p(2×1)-O/Mo(110) (0.5 ML, threefold hollow), surface Mo atom (bonded to O and 10 Mo, and to O of the adsorbate; 1.1 Å below the adsorbate-free surface's top heavy atom) beside intact adsorbed EtCOOH, θ = 0.89 nm⁻² | r2SCAN on r2SCAN+rVV10 geometries | net Bader charge of the molybdenum atom in the ground state: 0.52 e | QTAIM charge of Mo in the presence of the core hole, including the hole's charge: 0.09 e